First-principles data

With LAK on r2SCAN geometries, we obtain for an H atom (of a hydroxyl; nearest O at 0.983 and 1.70 Å; its O has Ga at 1.89 Å (which has 3 O), In at 2.22 Å (6 O)) at an O vacancy holding two H (charge +2; as one H on metal and a hydroxyl; the missing O was bonded to 3 Ga; nearest metals Ga at 1.5 Å, Zn at 2.9 Å, Ga at 3.0 Å, Ga at 3.0 Å and Ga at 3.0 Å) in amorphous In-Ga-Zn oxide (In:Ga:Zn = 1:4:1) (remark: such values missed their lab check, which had only other elements; a learned potential made the glass; includes a lasting rearrangement of the glass) a NQCC C_Q for ²H of 0.232 MHz and an asymmetry parameter η of the electric field gradient tensor of 0.09.
With r²SCAN, we obtain for an H atom (neighbours Zn at 1.80 Å (which has 3 O), In at 1.80 Å (4 O); nearest O at 2.58 and 2.69 Å; H at 2.05 Å) at an O vacancy holding two H (charge 0; as two H on metals; the missing O was bonded to 1 In, 1 Ga and 1 Zn; nearest metals Zn at 1.8 Å, Ga at 2.1 Å, In at 2.6 Å, Ga at 3.1 Å and Ga at 3.2 Å) in In-Ga-Zn oxide (amorphous, 1:2:1 metal atomic ratio) (remark: such values missed their lab check, which had only other elements; a learned potential made the glass) a NQCC C_Q for ²H of 0.069 MHz and an asymmetry parameter η of the electric field gradient tensor of 0.17.
Calculations on an H atom (neighbours Zn at 1.65 Å (which has 3 O), Zn at 1.79 Å (4 O); nearest O at 2.67 and 2.68 Å) at interstitial H (charge -1; as H on metal; nearest metals Zn at 1.6 Å, Zn at 1.8 Å, Ga at 2.8 Å, Zn at 2.9 Å and Zn at 2.9 Å) in a-GaZnO (Ga:Zn = 1:1) with r²SCAN (remark: such values missed their lab check, which had only other elements; a learned potential made the glass; usually not the lowest form at this charge) yield a NQCC C_Q for ²H of 0.064 MHz and an asymmetry parameter η of the electric field gradient tensor of 0.22.
Calculations on an H atom (of a hydroxyl; nearest O at 0.992 and 1.87 Å; its O has Ga at 2.08 Å (which has 6 O), In at 2.14 Å (5 O), Ga at 2.16 Å (5 O)) at interstitial H (charge +1; as a hydroxyl; nearest metals In at 2.6 Å, Ga at 2.6 Å, Ga at 2.7 Å, In at 2.9 Å and In at 2.9 Å) in a-InGaO (In:Ga = 3:1) with r²SCAN (remark: such values missed their lab check, which had only other elements; a learned potential made the glass) yield a NQCC C_Q for ²H of 0.215 MHz and an asymmetry parameter η of the electric field gradient tensor of 0.02.